According to TASK, Sn_Ni in Ni2SiO4 spinel (1 of 8 replaced) has a cell spin magnetic moment of 13.97 μ_B and a maximum spin magnetic moment on a single atom of 1.695 μ_B. According to MVS, Ge_Al in SrBi2Al2O7 [R32] (1 of 8 replaced) (remark: doubtful) has a cell spin magnetic moment of 0.495 μ_B and a maximum spin magnetic moment on a single atom of 0.034 μ_B. At the GGA-PBEsol level, Cd_Ag in BaAgTeF [P4/nmm] (25% Cd doping) (remark: doubtful: the cells may be in different spin or electronic states, so their differences needn't come from the stated change) shows a cell spin magnetic moment of 0.468 μ_B. At the r²SCAN level, V_W (q = 0) in InGaWO6 [P-42_1m] (36-atom supercell) shows a cell spin magnetic moment of 6 μ_B and a maximum spin magnetic moment on a single atom of 0.889 μ_B. According to r²SCAN, Cr substituting for Zn in wurtzite ZnS [P63mc] (1 in 18) has a cell spin magnetic moment of 4 μ_B and a maximum spin magnetic moment on a single atom of 3.470 μ_B. At the PBEsol+SOC level, Ti_As (6-fold site) in As2Se3 [C2/m] (12.5% Ti doping) (remark: doubtful: the moment doesn't fit the electron count, so bands are partly filled on this k-mesh) shows a cell spin magnetic moment of 0.507 μ_B, a maximum spin magnetic moment on a single atom of 0.427 μ_B and a maximum absolute m_orb over all atomic sites of 0.020 μ_B. At the r2SCAN+rVV10 level, Ag_Si (site 1 of 2) in SiO2 [Ibam] (1 of 18 replaced) shows a cell spin magnetic moment of 1 μ_B and a maximum spin magnetic moment on a single atom of 0.168 μ_B. According to GGA-PBEsol, In_Sn in a sheet of SnO2 (1 of 12 replaced) has a cell spin magnetic moment of 1 μ_B and a maximum spin magnetic moment on a single atom of 0.081 μ_B.